| Compound | Space group | Case | Functional | Remark | Result |
|---|---|---|---|---|---|
| amorphous oxide with a metal composition of In:Ga:Zn = 2:1:3 | - | O atom (bonded to 2 In and 2 Zn; 3.95 Å from the defect) at interstitial H (charge -1; as H on metal; nearest metals Zn at 1.6 Å, In at 1.9 Å, Zn at 2.4 Å, Zn at 2.5 Å and Ga at 2.9 Å) | HSE06 on r2SCAN geometries | such values missed their lab check; a learned potential made the glass; usually not the lowest form at this charge | nuclear quadrupole coupling constant C_Q of ¹⁷O -0.64 MHz |
| BH3 adsorbed on Mo(110) precovered with 2.3 acac per nm² | - | 1.75 nm² cell, acac: acetylacetonate | rev-vdW-DF2 | this method missed its lab check on clean surfaces; the layer has a lower arrangement that the search missed | adsorption energy ΔE_ads (exothermic negative) -2.94 eV |
| Si-doped Zn2SnO4 (P4122), 12.5% Si_Sn, 1.5×10²¹ cm⁻³ | - | neutral dopants on a regular lattice, r2SCAN cell of the dopant-free crystal, SOC off | r2SCAN meta-GGA | not checked against measurements | E_v(doped) − E_v(undoped) for the lowest sublevel of the split edge 0.000 eV; spectral weight w of the lowest-lying state split from the VB edge 74 %; shift of the second-lowest VBM sublevel (doped − undoped) 0.131 eV; VBM spectral weight (second split component from the bottom) 21 % |
| gas-phase reaction Rh(C2H4)2(acac) + CH4 → RhH(C2H4)2(acac)(CH3) | - | acac: acetylacetonate | r2SCAN-D4//ωB97X-D3(BJ) | the same calculation in ωB97M-V missed its lab check on transition metals' reaction enthalpies; a species has a lower, rearranged form | H(products) − H(reactants) at 298 K 99.9 kJ/mol |
| aqueous cleavage of the Si-N bond of Si(OSi(OH)3)(OH)2-NHSiH3 (a cluster model of nitride with silica on it) by H3PO4 with H3O⁺ | - | reactants plus 3 explicit H2O, preformed etchant complex conc. 1 M, associative mechanism | r2SCAN-D4/SMD//B3LYP-D4 | this method missed its lab check | Gibbs free energy of association of the separated reactants into the reactant complex at 25 °C 8.7 kJ/mol; Gibbs free energy change at 25 °C from the separated reactants to transition state 1 (Si-O bond-forming step) 19.2 kJ/mol; relative Gibbs energy of the intermediate adduct (25 °C, separated reactants taken as zero) -4.8 kJ/mol; Gibbs free energy change ΔG on going from the separated reactants to the second TS (Si–N scission) at 25 °C 8.8 kJ/mol; relative Gibbs energy of the post-reaction complex (25 °C, separated reactants as zero) -53.5 kJ/mol |
| V_O with 2 added H near the m-HfO2(001)/a-SiO2 interface | - | at a depth of 0.2 Å in monoclinic HfO2 from interface 1 | HSE06 hybrid DFT | one site in one model; the defect moves or rebonds away from this site; the passivant doesn't stay bonded at the defect; not checked against measurements | passivation reaction energy (negative if exothermic) exchanging atoms with H2 molecules (Fermi level at mid-gap of monoclinic HfO2) 0.19 eV |
| monoclinic HfO2 | P21/c | Sc on Hf's site next to Zr on Hf's site, charge -1, atom: Sc with 7 O at 2.06 to 2.32 Å, part of the defect | HSE06 ΔSCF on r2SCAN geometries | such values missed their lab check, which had only other elements | Sc 2p core-level binding energy shift relative to substitutional Sc on the Hf site in charge state -1 0.02 eV |
| BN | F-43m | Cr on B's site, charge +1, spin 1, about Td symmetry, nucleus: Cr with 4 N at 1.77 Å, part of the defect and with the most spin | HSE06 hybrid DFT | transition-metal guests' couplings missed their lab check; the orbital term is left out, and may be large | ⁵³Cr isotropic hyperfine parameter a 14.0 MHz; ⁵³Cr dipolar hyperfine coupling A_dip (A∥ = A_iso + 2A_dip) 0.00 MHz |